1. scandium copper antimonide Sc6CuSb2 [P-62m, hexagonal]: r²SCAN N(EF) 0.67 per eV per atom
2. tantalum ruthenium boride Ta2Ru6B [Fm-3m, cubic]: r²SCAN N(EF) 0.63 per eV per atom
3. Au6AlGe2 [C2/m]: r²SCAN N(EF) 0.33 per eV per atom
4. Ta2NbSe2S4 [P3m1]: r2SCAN+rVV10 N(EF) 0.41 per eV per atom
5. intermetallic GdPaRu2 [P4/mmm, tetragonal]: r²SCAN N(EF) 0.73 per eV per atom
6. intermetallic Y8NiGa2 [C2/m, monoclinic]: r²SCAN N(EF) 0.74 per eV per atom
7. tantalum gallium arsenide Ta5Ga2As [Fmmm, orthorhombic]: r²SCAN N(EF) 0.57 per eV per atom
8. sodium copper manganese bromide NaCu2MnBr6 [C2/c, monoclinic]: r2SCAN+U+rVV10 N(EF) 0.53 per eV per atom
9. barium palladium arsenide Ba3PdAs [P2_1/c, monoclinic]: r2SCAN+rVV10 N(EF) 0.39 per eV per atom
10. titanium zinc nitride Ti4ZnN2 [Cmcm, orthorhombic]: r²SCAN N(EF) 0.34 per eV per atom
11. LaAs2P3 [P21/m]: r²SCAN N(EF) 0.049 per eV per atom
12. intermetallic SrCo2Zn3 [P6/mmm, hexagonal]: r²SCAN N(EF) 0.33 per eV per atom
13. intermetallic Fe5Al [Cmmm, orthorhombic]: r²SCAN N(EF) 0.67 per eV per atom
14. intermetallic MnPt5Cu4 [Pmma, orthorhombic]: r²SCAN N(EF) 0.50 per eV per atom
15. intermetallic Sr2AuIn8 [P4/mmm, tetragonal]: r²SCAN N(EF) 0.48 per eV per atom
16. La2AgAu3 [Fmmm]: r²SCAN N(EF) 0.74 per eV per atom
17. intermetallic YPd2Zn9 [I4_1/amd, tetragonal]: r²SCAN N(EF) 0.44 per eV per atom
18. ScPt2Al2 [P21/m]: r²SCAN N(EF) 0.28 per eV per atom
19. lithium barium silver antimonide LiBa2Ag3Sb4 [P-4m2, tetragonal]: r2SCAN+rVV10 N(EF) 0.31 per eV per atom
20. intermetallic Mg3Hg [P6_3/mmc, hexagonal]: r²SCAN N(EF) 0.26 per eV per atom
21. Y2ZrRu [Imm2]: r²SCAN N(EF) 0.83 per eV per atom
22. intermetallic GdPt2In [P6_3/mmc, hexagonal]: r²SCAN N(EF) 0.48 per eV per atom
23. yttrium tin telluride Y4SnTe3 [I4/mmm, tetragonal]: r2SCAN+rVV10 N(EF) 0.39 per eV per atom
24. neodymium platinum germanide NdPt2Ge2 [I4/mmm, tetragonal]: r²SCAN N(EF) 0.50 per eV per atom
25. intermetallic Mg6Pt2Au [P-3m1, trigonal]: r²SCAN N(EF) 0.32 per eV per atom
26. Zr2Nb4C3Sb3 [C2/c]: r²SCAN N(EF) 0.34 per eV per atom
27. zirconium antimonide ZrSb [Cmcm, orthorhombic]: r²SCAN N(EF) 0.63 per eV per atom
28. intermetallic MgCoAl5 [P4/mmm, tetragonal]: r²SCAN N(EF) 0.35 per eV per atom
29. intermetallic BaMg3Pt2 [C2/m, monoclinic]: r²SCAN N(EF) 0.32 per eV per atom
30. intermetallic HfPd6Cu [P4/mmm, tetragonal]: r²SCAN N(EF) 0.67 per eV per atom
31. cesium iron uranium selenide CsFeUSe3 [Cmcm, orthorhombic]: r2SCAN+rVV10 N(EF) 0.35 per eV per atom
32. calcium rhodium iridium silicide Ca2Rh3IrSi4 [P-4m2, tetragonal]: r²SCAN N(EF) 0.43 per eV per atom